Simulation summary

When a slab model of the orthorhombic Pca21 HfO$_2$ (100) surface (free-standing, 6 cation layers) (polar axis c, 1×2 cell, bare, doped with 1 La for Hf and 1 interstitial H per 51 Å² cell, dopants in the outermost cation layer) is calculated with r2SCAN on r2SCAN+rVV10 geometries (remark: not checked against measurements; the doped film is only metastable), the solution energy relative to hexagonal La$_2$O$_3$, H$_2$O and monoclinic HfO$_2$ is -2.113 eV per La and the vacuum-level step change ΔΔE_vac (doped minus undoped, dopant side minus opposite side) is -1.12 eV.